Compound & Space group & System & Functional & Remark & ²³Na Fermi contact term [MHz] & ²³Na dipolar hyperfine coupling T (A∥ = a_iso + 2T) [MHz] \\
\hline
wurtzite AlN & P63mc & Na on Al's site, charge +1, spin 3/2, about C3v symmetry, nucleus: Na with 4 N at 2.19 to 2.22 Å, part of the defect, 2.19 Å from the atom with the most spin & DD-PBE0 on HSE06 geometries & the isotropic part lacks core polarization & -20.2 & -2.57 \\
quartz (SiO2) & P3221 & N–Na complex (N_O–Na_i), charge +1, spin 1/2, about C1 symmetry, nucleus: Na with 5 O at 2.16 to 2.53 Å and 1 N at 2.43 Å, part of the defect, 2.43 Å from the atom with the most spin & PBEsol on HSE06 geometries & the isotropic part lacks core polarization & -4.84 & 0.67 \\